Simulation summary

Al2O3 (C2/m) was studied in r2SCAN, where its mass-specific isochoric heat capacity at 298 K equals 0.779 J/(g K).